formula & symmetry & case & method & result \\
\hline
In4Al3As2Sb5 & R3m & +3% uniaxial strain along [0001] & BEEF-vdW & lowest optical phonon at the zone centre (negative if imaginary) 22.51 cm⁻¹ \\
AlCuNiTi & F-43m & -0.5% biaxial strain in the (001) plane & GGA-PBEsol & lowest optical phonon at the zone centre (negative if imaginary) 132.7 cm⁻¹ \\
Ca$_4$PCl$_5$ & C2/m & - & GGA-PBEsol & lowest optical phonon at the zone centre (negative if imaginary) 56.55 cm⁻¹; mean electronic relative permittivity 3.649; long-wavelength refractive index (mean over directions) 1.910 \\
BiK$_2$LiF$_6$ & R-3 & - & WC & lowest optical phonon at the zone centre (negative if imaginary) -39.01 cm⁻¹ \\
LaIr2B2N & I4/mmm & - & SevenNet-0 (machine-learned potential) & lowest optical phonon at the zone centre (negative if imaginary) 67.28 cm⁻¹ \\
CdZn$_2$HgTe$_4$ & Pm & - & PET-MAD-S 1.6 (machine-learned potential) & lowest optical phonon at the zone centre (negative if imaginary) 25.73 cm⁻¹ \\
A15 IrMo$_3$ & - & -2% uniaxial strain along [111] & HSE12 & lowest optical phonon at the zone centre (negative if imaginary) 66.65 cm⁻¹ \\
AlGaPbS$_4$ & P4/nbm & - & HSE & lowest optical phonon at the zone centre (negative if imaginary) 19.24 cm⁻¹ \\